Computed values

Task: estimate the PBE result for LiCuZrS3 (Cmcm).
Answer: effective mass of electrons 0.56 m_0